{"formula": "Ba2Si5N8", "sg": "#31", "case": "Na_i", "xc": "r2SCAN, against HSE06's band edges", "donor level below the CBM [eV]": 0.28, "depth of the deepest CTL from the closest band edge [eV]": 0.28}
{"formula": "ZnInGaO4", "sg": "#160", "case": "Hg_Ga", "xc": "r2SCAN, against HSE06's band edges", "donor level below the CBM [eV]": 2.13, "acceptor level above the VBM [eV]": 1.70, "depth of the deepest CTL from the closest band edge [eV]": 1.31, "defect luminescence band maximum [eV]": 1.08, "classical capture barrier height in the configuration coordinate diagram [eV]": 0.46}
{"formula": "Ba2Y2O5", "sg": "#12", "case": "H_i", "xc": "r2SCAN, against HSE06's band edges", "donor level below the CBM [eV]": 1.35, "depth of the deepest CTL from the closest band edge [eV]": 1.35, "acceptor level above the VBM [eV]": 3.00, "E_f(H_i⁺) at the VBM referenced to H2(g) [eV]": -1.67}
{"formula": "Ba7Sr5Mo4N16", "sg": "P21", "case": "Os on Mo's site", "xc": "r2SCAN, against HSE06's band edges", "donor level below the CBM [eV]": 0.84, "acceptor level above the VBM [eV]": 2.87, "depth of the deepest CTL from the closest band edge [eV]": 1.35}